Co2SiP4O14 in C2/c was studied in r2SCAN+U, where its C11 equals 158 GPa, its C12 equals 46.0 GPa, its C13 equals 52.2 GPa, its C22 equals 111 GPa, its C23 equals 39.0 GPa and its C33 equals 142 GPa. Within DFT-r2SCAN, HfBa2OS3 in Immm is found to have a B_0 of 74 GPa. Within r2SCAN+U, Fe3O4F2 in C2/m is found to have a cell volume per atom of 10.6 Å^3/atom. Within r2SCAN+rVV10, Ag(O2)F in Cmcm is found to have a m_e* (DOS) of 7.4 m_e, an effective density of states in the conduction band at room temperature of 5.1e+20 cm^-3, an energy separation to the next conduction band of the same spin of 0.02 eV, a m_h of 4.7 m_e, a density-of-states mass m_d* for holes of 15 m_e and an effective density of states at the valence band edge at room temperature of 1.5e+21 cm^-3. the rubidium strontium cerium oxide Rb2SrCeO4 in P2/m was studied in DFT-r2SCAN, where its bulk-to-shear modulus ratio equals 1.86, its longitudinal elastic wave velocity (v_l) equals 4.85 km/s, its transverse elastic wave velocity v_t equals 2.72 km/s, its average acoustic velocity equals 3.02 km/s, its characteristic Debye temperature Θ equals 339 K and its κ_ph,min equals 0.81 W m⁻¹ K⁻¹. Au5ZnIn in Cmcm was studied in DFT-r2SCAN, where its Au 5d PDOS per atom integrated over occupied states equals 9.7, its gold 5d band centre (filled states only, Fermi level at zero) equals -4.71 eV, its Zn 3d PDOS per atom integrated over occupied states equals 10, its zinc 3d band centre (filled states only, Fermi level at zero) equals -7.77 eV, its In 5s PDOS per atom integrated over occupied states equals 1.4 and its indium 5s band centre (filled states only, Fermi level at zero) equals -6.01 eV. Y4CoAl in C2/c was studied in DFT-r2SCAN, where its N_4d(E_F) of Y in states/(eV·Y atom) equals 0.75, its N_3d(E_F) of Co in states/(eV·Co atom) equals 0.42 and its N_3p(E_F) of Al in states/(eV·Al atom) equals 0.47. Within DFT-r2SCAN, the Y-Ga compound Y3Ga in Immm is found to have a B_0 of 51 GPa. the manganese indium bromide MnInBr3 in Pnma was studied in r2SCAN+U+rVV10, where its C44 equals 12.2 GPa, its C55 equals 11.9 GPa and its C66 equals 18.1 GPa. the Hf-Cr-Al compound HfCr2Al4 in I4/mmm was studied in DFT-r2SCAN, where its real part of the dielectric constant at a wavelength of 633 nm equals 6.4 and its imaginary part of the dielectric function at 633 nm equals 24. the Co-Rh-Ir compound Co3Rh2Ir4 in C2/m was studied in DFT-r2SCAN, where its absolute value of the spin moment μ_S at the Co site (SOC included) equals 2.05 μ_B, its absolute value of the spin moment μ_S at the Rh site (SOC included) equals 0.21 μ_B and its net spin magnetisation including spin-orbit coupling equals 7.18 μB per formula unit. the zinc nickel oxide Zn2Ni3O8 in C2/m was studied in r2SCAN+U, where its modulus of rigidity equals 56.7 GPa, its Young's modulus of elasticity equals 153 GPa, its transverse contraction ratio equals 0.35, its theoretical density equals 5.73 g/cm^3, its B equals 170 GPa and its A^U equals 3.7. the thallium titanium chloride TlTi2Cl6 in C2/m was studied in r2SCAN+U+rVV10 shifted to the HSE06 gap, where its RI at 589 nm (along b) equals 1.33, its refractive index at 589 nm nearly normal to the bc plane equals 1.91 and its refractive index at 589 nm at 7° to the c axis equals 1.98. Within r2SCAN+rVV10, C6H10CuN8O6 in P-1 is found to have a C45 of 5.8 GPa, a C46 of -5.2 GPa and a C56 of 2.0 GPa. Within DFT-r2SCAN, the yttrium chromium nitride Y2CrN4 in P21/m is found to have a distance to the convex hull of 75 meV atom⁻¹, a cohesive energy of 5.70 eV/atom and a theoretical density of 5.09 g/cm^3. Within r2SCAN+U shifted to the HSE06 gap, TiFe3Bi3SrO12 in R3 is found to have a refractive index perpendicular to the c axis at 589 nm of 2.52 and a refractive index along the c axis at 589 nm of 2.42. Within r2SCAN+rVV10, Ba2AuP3 in Fmmm is found to have a density of states at the Fermi energy of 0.33 per eV per atom. Within DFT-r2SCAN, the La-Hf-Zn compound LaHfZn2 in P4/mmm is found to have a La-site V_zz of -17.2 ×10²¹ V/m², an asymmetry parameter of the electric field gradient at La of 0.00, a magnitude of the La quadrupole coupling constant of 85.7 MHz, a highest La NQR frequency of 18.4 MHz, a Hf-site V_zz of 19.0 ×10²¹ V/m² and an asymmetry parameter of the electric field gradient at Hf of 0.00. Within DFT-r2SCAN, the zirconium gold carbide Zr6AuC4 in Cmcm is found to have an unscreened plasma frequency of 2.64 eV, a square root of the mean-square Fermi velocity of 3.30 ×10⁵ m/s, a product of electrical resistivity ρ and carrier mean free path λ of 25.3 ×10⁻¹⁶ Ω m², a plasma frequency along the direction where it is lowest of 1.59 eV, a maximum Drude plasma frequency of 3.31 eV and a ρ_0λ along the best axis of 16.7 ×10⁻¹⁶ Ω m². the Y-Ir-Cu compound Y2Ir3Cu in R-3m was studied in DFT-r2SCAN, where its formation energy from the elements equals -0.72 eV/atom. the Au-Al-Sn compound Au2Al2Sn in I4/mmm was studied in DFT-r2SCAN, where its Au–Al nearest-neighbor distance equals 2.56 Å and its Au–Sn nearest-neighbor distance equals 3.18 Å. Within DFT-r2SCAN, La5Pd2Au2 in Cmce is found to have a DOS at the Fermi level (SOC included) of 0.99 per eV per atom. YbTaO4 in P2/c was studied in DFT-r2SCAN, where its mean Bader effective charge Q_B of Yb equals 2.23 e, its mean Bader effective charge Q_B of Ta equals 2.98 e and its mean Bader effective charge Q_B of O equals -1.30 e. the scandium nickel germanide Sc5Ni4Ge6 in Immm was studied in DFT-r2SCAN, where its ε″ (interband, 3 eV) equals 15 and its ε″ (interband, 5 eV) equals 9.8. the Sc-Zr-In compound Sc2Zr4In3 in C2/m was studied in DFT-r2SCAN, where its B_0 equals 85 GPa. Within DFT-r2SCAN, MgB2S4 in P21/c is found to have an avg. Bader vol. (Mg) of 6.2 Å³, an avg. Bader vol. (B) of 3.6 Å³ and an avg. Bader vol. (S) of 27.4 Å³. Na2AuO2 in I4/mmm was studied in DFT-r2SCAN, where its DOS at the Fermi level (SOC included) equals 0.48 per eV per atom. Within DFT-HSE06, the lithium manganese titanium fluoride LiMnTiF6 in P321 is found to have a largest magnitude of the magnetisation integrated over one Mn-centred atomic sphere of 4.27 μ_B and a largest magnitude of the magnetisation integrated over one Ti-centred atomic sphere of 0.71 μ_B. Within DFT-r2SCAN, the vanadium rhodium silicide V12Rh3Si in Pmmm is found to have a real part of the dielectric constant at a wavelength of 633 nm of -8.6 and an imaginary part of the dielectric function at 633 nm of 41. BaAuCmSe3 in Cmcm was studied in r2SCAN+rVV10, where its hole effective mass along [100] equals 0.36 m_e, its hole effective mass along c equals 1.2 m_e and its hole mass along the b-axis equals 1.4 m_e. CsTlIBr in R3m was studied in r2SCAN+rVV10, where its magnitude of the Br quadrupole coupling constant equals 0.555 MHz and its highest Br NQR frequency equals 0.278 MHz. Within r2SCAN+rVV10, C17H18N2O in P21 is found to have a H–N nearest-neighbor distance of 1.03 Å, a C–H nearest-neighbor distance of 1.08 Å, a C–O nearest-neighbor distance of 1.23 Å, a smallest carbon–carbon separation d_min of 1.39 Å and a smallest nitrogen–nitrogen separation d_min of 1.39 Å.